Task: estimate the PET-OMAD-S (machine-learned potential) result for GaAl₂BAs₄ (space group Amm2).
Answer: elastic Debye temperature 371.4 K